We ran rSCAN on Au1 O4 P1 (I-4) and found that its cell volume per atom is 12 A^3/atom. We ran r2SCAN meta-GGA on In6GaB3P4As6 (C2) and found that its cell volume per atom is 22 A^3/atom.